DFT results

Formula, Case, Theory, Remark, Result
an isolated pair of neutral Mg and Re atoms, "lowest electronic state found, relative to the separate atoms", scalar-relativistic r2SCAN, not checked against measurements, two-body interaction energy at 0.25 Å separation 8533.5 eV; two-body interaction energy at 0.3 Å separation 5423.4 eV; two-body interaction energy at 0.35 Å separation 3622.0 eV; two-body interaction energy at 0.4 Å separation 2520.6 eV; two-body interaction energy at 0.45 Å separation 1802.7 eV; two-body interaction energy at 0.5 Å separation 1308.0 eV
isolated neutral Cd–Ba atom pair, "lowest electronic state found, relative to the separate atoms", scalar-relativistic r2SCAN, not checked against measurements, two-body interaction energy at 1.4 Å separation 56.97 eV; two-body interaction energy at 1.5 Å separation 39.58 eV; two-body interaction energy at 1.6 Å separation 27.80 eV; two-body interaction energy at 1.8 Å separation 14.06 eV; two-body interaction energy at 2 Å separation 7.315 eV; two-body interaction energy at 2.2 Å separation 3.870 eV
an isolated pair of neutral He and La atoms, "lowest electronic state found, relative to the separate atoms", scalar-relativistic MP2, not checked against measurements, two-body interaction energy at 1.4 Å separation 7.297 eV; two-body interaction energy at 1.5 Å separation 5.105 eV; two-body interaction energy at 1.6 Å separation 3.536 eV; two-body interaction energy at 1.8 Å separation 1.718 eV; two-body interaction energy at 2 Å separation 0.911 eV; two-body interaction energy at 2.2 Å separation 0.572 eV
an isolated pair of neutral F and Cd atoms, "lowest electronic state found, relative to the separate atoms", scalar-relativistic Hartree-Fock, not checked against measurements, two-body interaction energy at 0.2 Å separation 8081.1 eV; two-body interaction energy at 0.25 Å separation 4981.4 eV; two-body interaction energy at 0.3 Å separation 3256.6 eV; two-body interaction energy at 0.35 Å separation 2249.4 eV; two-body interaction energy at 0.4 Å separation 1619.4 eV; two-body interaction energy at 0.45 Å separation 1183.2 eV
isolated neutral Na–Pb atom pair, "lowest electronic state found, relative to the separate atoms", scalar-relativistic PBE0, "not checked against measurements; lacks spin-orbit coupling, which matters here", two-body interaction energy at 1.5 Å separation 15.55 eV; two-body interaction energy at 1.6 Å separation 10.69 eV; two-body interaction energy at 1.8 Å separation 4.938 eV; two-body interaction energy at 2 Å separation 1.961 eV; two-body interaction energy at 2.2 Å separation 0.367 eV; two-body interaction energy at 2.4 Å separation -0.471 eV
isolated neutral Ca–Rh atom pair, "lowest electronic state found, relative to the separate atoms", scalar-relativistic Hartree-Fock, not checked against measurements, two-body interaction energy at 2 Å separation 2.180 eV
isolated neutral Nb–Sn atom pair, "lowest electronic state found, relative to the separate atoms", scalar-relativistic LDA, not checked against measurements, two-body interaction energy at 1.4 Å separation 44.07 eV; two-body interaction energy at 1.5 Å separation 28.42 eV; two-body interaction energy at 1.6 Å separation 17.94 eV; two-body interaction energy at 1.8 Å separation 6.093 eV; two-body interaction energy at 2 Å separation 0.316 eV; two-body interaction energy at 2.2 Å separation -2.063 eV
isolated neutral H–Y atom pair, "lowest electronic state found, relative to the separate atoms", scalar-relativistic MP2, not checked against measurements, two-body interaction energy at 0.05 Å separation 7493.3 eV; two-body interaction energy at 0.07 Å separation 4695.6 eV; two-body interaction energy at 0.1 Å separation 2757.0 eV; two-body interaction energy at 0.125 Å separation 1920.0 eV; two-body interaction energy at 0.15 Å separation 1396.0 eV; two-body interaction energy at 0.2 Å separation 808.2 eV
isolated neutral Al–Mo atom pair, "lowest electronic state found, relative to the separate atoms", scalar-relativistic CCSD(T), not checked against measurements, two-body interaction energy at 0.6 Å separation 599.3 eV; two-body interaction energy at 0.7 Å separation 365.7 eV; two-body interaction energy at 0.8 Å separation 236.5 eV; two-body interaction energy at 1 Å separation 102.9 eV; two-body interaction energy at 1.1 Å separation 66.69 eV; two-body interaction energy at 1.2 Å separation 43.36 eV
isolated neutral Br–Y atom pair, "lowest electronic state found, relative to the separate atoms", scalar-relativistic PBE0, not checked against measurements, two-body interaction energy at 1.3 Å separation 56.20 eV; two-body interaction energy at 1.4 Å separation 37.93 eV; two-body interaction energy at 1.5 Å separation 24.48 eV; two-body interaction energy at 1.6 Å separation 15.14 eV; two-body interaction energy at 1.8 Å separation 4.049 eV; two-body interaction energy at 2 Å separation -1.288 eV
isolated neutral S–Ca atom pair, "lowest electronic state found, relative to the separate atoms", scalar-relativistic CCSD(T), not checked against measurements, two-body interaction energy at 1 Å separation 82.11 eV; two-body interaction energy at 1.1 Å separation 52.64 eV; two-body interaction energy at 1.2 Å separation 34.74 eV; two-body interaction energy at 1.4 Å separation 16.33 eV; two-body interaction energy at 1.5 Å separation 10.81 eV; two-body interaction energy at 1.6 Å separation 6.347 eV
isolated neutral Cu–Ba atom pair, "lowest electronic state found, relative to the separate atoms", scalar-relativistic Hartree-Fock, not checked against measurements, two-body interaction energy at 0.3 Å separation 9655.8 eV; two-body interaction energy at 0.35 Å separation 6502.0 eV; two-body interaction energy at 0.4 Å separation 4562.6 eV; two-body interaction energy at 0.45 Å separation 3203.6 eV; two-body interaction energy at 0.5 Å separation 2292.4 eV; two-body interaction energy at 0.6 Å separation 1268.4 eV
isolated neutral Br–Ru atom pair, "lowest electronic state found, relative to the separate atoms", scalar-relativistic CCSD(T), not checked against measurements, two-body interaction energy at 0.45 Å separation 3227.9 eV; two-body interaction energy at 0.5 Å separation 2295.8 eV; two-body interaction energy at 0.6 Å separation 1240.1 eV; two-body interaction energy at 0.7 Å separation 731.7 eV; two-body interaction energy at 0.8 Å separation 454.2 eV; two-body interaction energy at 0.9 Å separation 286.6 eV
isolated neutral B–Re atom pair, "lowest electronic state found, relative to the separate atoms", scalar-relativistic PBE0, "not checked against measurements; lacks spin-orbit coupling, which matters here", two-body interaction energy at 1.3 Å separation 5.295 eV; two-body interaction energy at 1.4 Å separation 1.287 eV; two-body interaction energy at 1.5 Å separation -1.112 eV; two-body interaction energy at 1.6 Å separation -2.460 eV
isolated neutral Mo–Ag atom pair, "lowest electronic state found, relative to the separate atoms", scalar-relativistic PBE0, not checked against measurements, two-body interaction energy at 2.2 Å separation 0.024 eV; two-body interaction energy at 2.4 Å separation -0.848 eV
an isolated pair of neutral B and O atoms, "lowest electronic state found, relative to the separate atoms", scalar-relativistic LDA, not checked against measurements, two-body interaction energy at 0.6 Å separation 64.70 eV; two-body interaction energy at 0.7 Å separation 28.52 eV; two-body interaction energy at 0.8 Å separation 8.538 eV; two-body interaction energy at 0.9 Å separation -2.046 eV; two-body interaction energy at 1 Å separation -7.293 eV